First-principles data

When a Hf atom (in Br3Hf; bonded to 3 Br, and to 3 O of the surface) of reacted HfBr4 (split into Br3Hf (on Hf and O) and Br (on Hf)) on hydroxylated monoclinic HfO2(-111), with 2.3 terminal OH and 2.3 bridging OH per nm² (coverage 0.76 per nm²) is calculated with HSE06 ΔSCF on r²SCAN+rVV10 geometries (remark: not checked against measurements; other products may be lower; less sure for a transition metal in a compound), the core-level Hf 4f7/2 binding-energy shift (relative to Hf bonded to 4 Br in gaseous HfBr4) is -1.66 eV.
We ran PBEsol ΔSCF on r²SCAN+rVV10 geometries on a Hf atom (in C2H8HfInO3; bonded to 3 O, and to 2 O of the surface) of the adsorbed product of the step Hf-O-H* + InMe3 → Hf-O-InMe2* + CH4 (earlier: HfCl4 binds at O-H and loses Cl as HCl, then H2O replaces the grafted group's Cl with OH, releasing HCl (three times)) on α-cristobalite SiO₂(101) with 4.9 Q³ silanols/nm² (adsorbed at an areal density of 0.61/nm²) (remark: not checked against measurements; the product may have lower forms; less sure for a transition metal in a compound) and found that its core-level Hf 4f7/2 binding-energy shift (relative to Hf bonded to 4 Cl in gaseous HfCl4) is -1.76 eV.